{"formula": "rutile GeO2", "sg": "P42/mnm", "case": "N on O's site next to N on O's site, charge +2, C1 symmetry", "xc": "PBEsol at r²SCAN's lattice", "N–N bond length at the defect [Å]": 1.232}
{"formula": "wurtzite aluminum nitride", "case": "Ge_Al-Nᵢ pair, charge state 0, Cs symmetry", "xc": "HSE06 at r²SCAN's lattice", "N–N bond length at the defect [Å]": 1.460}
{"formula": "wurtzite gallium nitride", "sg": "#186", "case": "Al_Ga-Nᵢ pair, q = +2, point group C1", "xc": "RPBE at r²SCAN's lattice", "N-N bond distance at the defect in a 72-site cell with one k-point [Å]": 1.198, "average distance between the defect Al and its 4 neighbouring N atoms in a supercell of 72 lattice sites sampled at a single k-point [Å]": 1.869}
{"formula": "rhombohedral LAO", "case": "N_O-N_O pair, q = +2, point group C1", "xc": "PBEsol at r²SCAN's lattice", "N–N bond length at the defect [Å]": 1.285}